formula  system  method  remark  reaction threshold energy from thermochemistry at 0 K [eV]
dissociative ionization of gas-phase SiH2FCl by electron impact to give SiHFCl⁺ + H + 2e⁻  -  B2GP-PLYP-D3(BJ)//ωB97X-D3(BJ)  not checked against measurements  11.91
gas-phase dissociative electron attachment e⁻ + Hf(NH2)2(NMe2) → Hf(NH2)(NMe2) + NH2⁻  -  B2GP-PLYP-D3(BJ)//ωB97X-D3(BJ)  not checked against measurements  3.63
the gas-phase dissociative electron attachment e⁻ + SbOBr3 → SbBr3⁻ + O  -  r2SCAN-D4//ωB97X-D3(BJ)  not checked against measurements  0.40
loss of Cl⁻ from CHClBr on gas-phase electron attachment to leave neutral CHBr  -  PBE0-D3(BJ)//ωB97X-D3(BJ)  not checked against measurements; a ground state's spin is unsure  0.42
gas-phase dissociative electron attachment e⁻ + AlCl2(OiPr) → AlCl(OiPr) + Cl⁻  -  ωB97M-V//ωB97X-D3(BJ)  not checked against measurements  1.54
the gas-phase dissociative ionization e⁻ + CuF(OH) → Cu(OH) + F⁺ + 2 e⁻  -  r2SCAN-D4//ωB97X-D3(BJ)  not checked against measurements; the double hybrid and the other functionals disagree  21.88
electron ionization of gaseous InH2(NH3) with neutral loss of InH2 to leave NH3⁺ and 2 free electrons  -  PBE0-D3(BJ)//ωB97X-D3(BJ)  not checked against measurements  10.61
the gas-phase dissociative ionization e⁻ + Ge(OH)(OiPr) → Ge(OH)⁺ + OiPr + 2 e⁻  -  r2SCAN-D4//ωB97X-D3(BJ)  not checked against measurements  10.88
the gas-phase dissociative ionization e⁻ + GeF2Cl → GeF2 + Cl⁺ + 2 e⁻  -  B2GP-PLYP-D3(BJ)//ωB97X-D3(BJ)  not checked against measurements  14.48
the gas-phase ion-pair formation e⁻ + TiCl3(StBu) → TiCl3⁻ + StBu⁺ (rearranged) + e⁻  -  PBE0-D3(BJ)//ωB97X-D3(BJ)  not checked against measurements  6.97
the gas-phase dissociative electron attachment e⁻ + SiMe(CF3) → SiMe⁻ + CF3  -  PBE0-D3(BJ)//ωB97X-D3(BJ)  not checked against measurements  2.04
gas-phase dissociative ionization e⁻ + SnCl2(NCMe) → SnCl(NCMe) + Cl⁺ + 2 e⁻  NCMe: acetonitrile  ωB97M-V//ωB97X-D3(BJ)  not checked against measurements  17.07